Calculated properties

At the r²SCAN on HSE06 geometries level, a Si monovacancy (V_Si) in beta-Si₃N₄ (charge 0, spin 1, about Cs symmetry, nucleus: N with 3 Si at 1.74 Å, 2.79 Å from the atom with the most spin, mean of 2 alike) (remark: in a test radical the isotropic part was over 25% off the all-electron value) shows a ¹⁴N isotropic hyperfine coupling constant of 2.30 MHz and a nitrogen-14 anisotropic hyperfine parameter (A∥ − a)/2 of 1.04 MHz.
According to r²SCAN on HSE06 geometries, N on Ga's site in wurtzite GaN in P63mc (charge +1, spin 1/2, about C3v symmetry, nucleus: N with 1 N at 1.45 Å and 3 Ga at 2.04 to 2.14 Å, 1.45 Å from the atom with the most spin, mean of 3 alike) (remark: in a test radical the isotropic part was over 25% off the all-electron value) has a ¹⁴N isotropic hyperfine coupling constant of 4.21 MHz and a nitrogen-14 anisotropic hyperfine parameter (A∥ − a)/2 of 3.21 MHz.
According to HSE, interstitial H next to interstitial N in wurtzite AlN in P63mc (charge +1, spin 1/2, about C1 symmetry, nucleus: N with 4 Al at 1.85 to 1.90 Å, 2.77 Å from the atom with the most spin) has a ¹⁴N isotropic hyperfine coupling constant of 3.87 MHz, a nitrogen-14 anisotropic hyperfine parameter (A∥ − a)/2 of 1.38 MHz, a quadrupolar coupling constant C_Q for nitrogen-14 of -0.45 MHz, an asymmetry of the EFG tensor of 0.42, a Voronoi spin population of the atom of 0.023 electrons and an atomic s spin population ρ_s (PAW sphere) of 0.002 electrons.
At the HSE level, the vacancy–O complex (V_Si–O_N) in sinoite (Si₂N₂O) (charge -2, spin 1/2, about C1 symmetry, nucleus: N with 2 Si at 1.64 Å, 2.73 Å from the atom with the most spin) shows a ¹⁴N isotropic hyperfine coupling constant of 37.2 MHz, a nitrogen-14 anisotropic hyperfine parameter (A∥ − a)/2 of 9.07 MHz, a quadrupolar coupling constant C_Q for nitrogen-14 of -1.40 MHz, an asymmetry of the EFG tensor of 0.52, a Voronoi spin population of the atom of 0.185 electrons and an atomic s spin population ρ_s (PAW sphere) of 0.015 electrons.
According to r²SCAN on HSE06 geometries, a nitrogen–boron divacancy (V_N–V_B) in hexagonal BN (at the measured lattice, charge -1, spin 1/2, about C2v symmetry, nucleus: N with 2 B at 1.39 to 1.40 Å, with the most spin, mean of 2 alike) (remark: in a test radical the isotropic part was over 25% off the all-electron value) has a ¹⁴N isotropic hyperfine coupling constant of 115 MHz and a nitrogen-14 anisotropic hyperfine parameter (A∥ − a)/2 of 22.2 MHz.